Computed values

Crystal & Symmetry & Case & Functional & Remark & Result \\
\hline
anticotunnite Mg$_2$Si & - & Al dopant on a Si site, 1/16 substitution & r2SCAN+SOC & - & mean density of states in a window of roughly ±0.4 eV centred on E$_F$ 0.210 states/eV per atom \\
Ti$_3$Mo$_2$Co & P4/mmm, No. 123 & neutral Mo vacancy, simulation box of 24 atoms & DFT (PBEsol) & - & mean density of states in a window of roughly ±0.4 eV centred on E$_F$ 1.081 states/eV per atom; spin polarization near the Fermi level -0.63 %; total spin magnetic moment of the cell 0.817 μB; maximum spin magnetic moment on a single atom 0.381 μB \\
Y$_2$BiO$_2$ & I4/mmm, No. 139 & - & DFT-LDA & - & mean density of states in a window of roughly ±0.4 eV centred on E$_F$ 0.119 states/eV per atom \\
Sn$_2$Ge$_3$ & C2/c, No. 15 & Pb dopant on a Sn site (next to 4 Ge), 1/12 substitution & r2SCAN+rVV10 & - & mean density of states in a window of roughly ±0.4 eV centred on E$_F$ 0.083 states/eV per atom \\
Y$_6$Zn$_5$Al & Cmmm, No. 65 & - & r2SCAN meta-GGA & - & mean density of states in a window of roughly ±0.4 eV centred on E$_F$ 0.724 states/eV per atom \\
Nb$_2$CuAl$_3$ & P6$_3$/mmc, No. 194 & Pd dopant on a Cu site, 16.7% Pd doping & r2SCAN+SOC & - & mean density of states in a window of roughly ±0.4 eV centred on E$_F$ 0.332 states/eV per atom \\
In$_3$GaBi$_4$ & P$\bar{4}$3m, No. 215 & - & SG4 & - & mean density of states in a window of roughly ±0.4 eV centred on E$_F$ 0.466 states/eV per atom \\
Ti4SiN2 & Cmcm & - & HSEsol & - & mean density of states in a window of roughly ±0.4 eV centred on E$_F$ 0.372 states/eV per atom \\
RhPtSi & F$\bar{4}$3m, No. 216 & neutral Si vacancy, simulation box of 48 atoms & DFT (PBEsol) & - & mean density of states in a window of roughly ±0.4 eV centred on E$_F$ 0.437 states/eV per atom \\
Pd$_5$Ni$_3$ & P4/mmm, No. 123 & Ag dopant on a Ni site (site 1 of 2), 16.7% Ag doping & DFT-LDA & - & mean density of states in a window of roughly ±0.4 eV centred on E$_F$ 1.524 states/eV per atom; spin polarization near the Fermi level -39.06 %; total spin magnetic moment of the cell 6.397 μB; maximum spin magnetic moment on a single atom 0.778 μB \\
D022 NbPd$_3$ & - & Cd dopant on a Nb site, 1/9 substitution & r2SCAN+SOC & - & mean density of states in a window of roughly ±0.4 eV centred on E$_F$ 0.477 states/eV per atom \\
Sn$_4$GeSi$_9$ & Cm, No. 8 & neutral Sn vacancy (site 4 of 4), simulation box of 42 atoms & WC & doubtful: a label or description may not fit the structure that was computed & mean density of states in a window of roughly ±0.4 eV centred on E$_F$ 0.185 states/eV per atom \\
RuCuO4 & Pnc2 & neutral Cu-on-Ru antisite, 24-atom cell & HISS & - & mean density of states in a window of roughly ±0.4 eV centred on E$_F$ 0.282 states/eV per atom \\
Ba$_3$RuCu$_2$O$_9$ & P$\bar{3}$m1, No. 164 & - & DFT-LDA & - & mean density of states in a window of roughly ±0.4 eV centred on E$_F$ 0.624 states/eV per atom; maximum spin magnetic moment on a single atom 0.002 μB \\
Pd$_5$Se$_8$ & I$\bar{4}$m2, No. 119 & - & LAK & - & mean density of states in a window of roughly ±0.4 eV centred on E$_F$ 0.364 states/eV per atom \\
Ti$_3$VPdSi$_3$ & Pm, No. 6 & neutral Pd vacancy, simulation box of 32 atoms & DFT-LDA & - & mean density of states in a window of roughly ±0.4 eV centred on E$_F$ 0.837 states/eV per atom \\
In$_3$Au$_3$PdSn$_2$ & P3m1, No. 156 & - & r2SCAN meta-GGA & - & mean density of states in a window of roughly ±0.4 eV centred on E$_F$ 0.333 states/eV per atom \\
La$_5$Ag$_2$Zn & I4/mcm, No. 140 & neutral Ag vacancy, simulation box of 32 atoms & HSE06 hybrid DFT & - & mean density of states in a window of roughly ±0.4 eV centred on E$_F$ 0.960 states/eV per atom \\
Pt$_5$PdZn$_2$ & Pbam, No. 55 & - & v2-sregTM & - & mean density of states in a window of roughly ±0.4 eV centred on E$_F$ 0.793 states/eV per atom \\
PtNi$_4$CuAl$_6$ & P4mm, No. 99 & neutral Ni vacancy (site 3 of 4), simulation box of 24 atoms & AM05 & - & mean density of states in a window of roughly ±0.4 eV centred on E$_F$ 0.356 states/eV per atom \\
ZrIrCoZn & F$\bar{4}$3m, No. 216 & - & mBEEF & doubtful: a missing or small moment may come from starting with too little spin, or none & mean density of states in a window of roughly ±0.4 eV centred on E$_F$ 0.347 states/eV per atom \\
YRu$_2$Zn$_2$C & P4/mmm, No. 123 & In dopant on a Zn site, 25% In doping & HSE12s & - & mean density of states in a window of roughly ±0.4 eV centred on E$_F$ 0.301 states/eV per atom \\
Zr$_2$Ti$_2$NbN$_5$ & R3m, No. 160 & neutral Zr-on-Nb antisite, simulation box of 40 atoms & HSE06 hybrid DFT & doubtful: the cells may differ in a second way, such as a distortion that only some of them made, so their differences needn't come from the stated change & mean density of states in a window of roughly ±0.4 eV centred on E$_F$ 0.304 states/eV per atom \\
Y$_2$GaSi$_2$ & P4/mbm, No. 127 & neutral Ga vacancy, simulation box of 30 atoms & HSE06 hybrid DFT & - & mean density of states in a window of roughly ±0.4 eV centred on E$_F$ 0.294 states/eV per atom \\